Calculated properties

TiAl3-type Pd3Ta by r2SCAN + Boltzmann transport (remark: this method missed its lab check) → EMFP at 295 K, ∥ a (ρλ product / phonon-limited resistivity) 15.6 nm, c-axis electron mean free path at 295 K, ρλ/ρ_ph 14.5 nm, current-weighted electron mean free path along the a axis at 295 K 16.3 nm, λ_e along c (current-weighted, T = 295 K) 16.2 nm